Computed values

alpha-Al2O3, N interstitial, charge +1, spin 1, about C1 symmetry, nucleus: Al with 6 O at 1.79 to 1.99 Å, 2.4 Å from the atom with the most spin / PBEsol on HSE06 geometries (remark: a lower, rearranged state exists; the ground state is unsure; the isotropic part lacks core polarization) / isotropic ²⁷Al HFCC: 15.2 MHz / b(²⁷Al) = (A_∥ − A_iso)/2: 2.22 MHz